Computed values

substitutional W at the Mo site 0.1 Å below the Mo/Si-terminated (110) surface of tetragonal MoSi2
functional: r2SCAN+rVV10 on rescaled rev-vdW-DF2 geometries
remark: the same calculation in rev-vdW-DF2 missed its lab check on pure metals
W_Mo defect formation energy with chemical potentials from solid W and solid Mo: 0.67 eV
segregation energy relative to the equivalent site 4.6 Å below the surface (negative if this site is favored): 0.21 eV

single substitutional Pt impurity in the surface plane of Ru(0001)
functional: BEEF-vdW on rescaled rev-vdW-DF2 geometries
remark: the same calculation in rev-vdW-DF2 missed its lab check on pure metals
Pt_Ru defect formation energy with chemical potentials from solid Pt and solid Ru: -0.63 eV
segregation energy relative to the equivalent site 4.2 Å below the surface (negative if this site is favored): -0.61 eV

P in place of one Ti atom 4.2 Å below the Si-terminated C49-TiSi2(021) surface, axes a < c < b, P relaxes off the site
functional: BEEF-vdW on rescaled rev-vdW-DF2 geometries
remark: the same calculation in rev-vdW-DF2 missed its lab check on pure metals; the real surface would probably be partly covered by its own adatoms
E_form(P_Ti) with respect to PH3(g) − 3/2 H2(g) and solid Ti: 3.99 eV

substitutional F at the Ru site 0.2 Å below the Ru/Si-terminated (110) surface of CsCl-type RuSi, F displaced from the lattice site after relaxation
functional: r2SCAN+rVV10 on rescaled rev-vdW-DF2 geometries
remark: the same calculation in rev-vdW-DF2 missed its lab check on pure metals
incorporation energy of F in place of Ru (F supplied by gaseous HF minus ½ H2, displaced atom going to crystalline Ru): 0.65 eV
segregation energy relative to the equivalent site 4.2 Å below the surface (negative if this site is favored): -3.75 eV

Br in place of one Al atom 4.0 Å below the Al-terminated Al3Ta(110) surface
functional: rev-vdW-DF2
remark: this method missed its lab check on pure metals
incorporation energy of Br in place of Al (Br supplied by gaseous HBr minus ½ H2, displaced atom going to crystalline Al): 3.74 eV

one Zr atom filling a single Ir vacancy 4.4 Å beneath the Al/Ir-terminated (110) facet of IrAl
functional: BEEF-vdW on rescaled rev-vdW-DF2 geometries
remark: the same calculation in rev-vdW-DF2 missed its lab check on pure metals
Zr_Ir defect formation energy with chemical potentials from solid Zr and solid Ir: 2.19 eV

Br in place of one Si atom 0.4 Å below the Si-terminated TaSi2(10-12) surface, Br relaxes off the site
functional: BEEF-vdW on rescaled rev-vdW-DF2 geometries
remark: the same calculation in rev-vdW-DF2 missed its lab check on pure metals
incorporation energy of Br in place of Si (Br supplied by gaseous HBr minus ½ H2, displaced atom going to crystalline Si): -1.06 eV
segregation energy relative to the equivalent site 4.2 Å below the surface (negative if this site is favored): -4.83 eV

Al in place of one Rh atom 0.2 Å below the Al/Rh-terminated RhAl(110) surface
functional: r2SCAN+rVV10 on rescaled rev-vdW-DF2 geometries
remark: the same calculation in rev-vdW-DF2 missed its lab check on pure metals
Al_Rh defect formation energy with chemical potentials from solid Al and solid Rh: 1.05 eV

Hf in place of one Pd atom 1.9 Å below the Pd(100) surface
functional: rev-vdW-DF2
remark: this method missed its lab check on pure metals
Hf_Pd defect formation energy with chemical potentials from solid Hf and solid Pd: -4.42 eV
segregation energy relative to the equivalent site 3.9 Å below the surface (negative if this site is favored): -0.25 eV

one titanium atom incorporated on the silicon sublattice in the outermost plane of the silicon-terminated (111) face of NiSi2, Ti displaced from the lattice site after relaxation
functional: BEEF-vdW on rescaled rev-vdW-DF2 geometries
remark: the same calculation in rev-vdW-DF2 missed its lab check on pure metals
Ti_Si defect formation energy with chemical potentials from solid Ti and solid Si: -0.38 eV
segregation energy relative to the equivalent site 4.6 Å below the surface (negative if this site is favored): 0.12 eV

substitutional N at the Ni site 0.1 Å below the Ni/Si-terminated NiSi(010) surface, c > a > b cell setting, N does not stay on the site when relaxed
functional: rev-vdW-DF2
remark: this method missed its lab check on pure metals
formation energy of substitutional N on the Ni site relative to NH3(g) − 3/2 H2(g) and ferromagnetic Ni(s): 0.96 eV
segregation energy relative to the equivalent site 5.0 Å below the surface (negative if this site is favored): -1.74 eV

Zn in place of one Al atom 4.9 Å below the Al/Sc-terminated Al3Sc(111) surface
functional: RPBE on rescaled rev-vdW-DF2 geometries
remark: the same calculation in rev-vdW-DF2 missed its lab check on pure metals
Zn_Al defect formation energy with chemical potentials from solid Zn and solid Al: 0.15 eV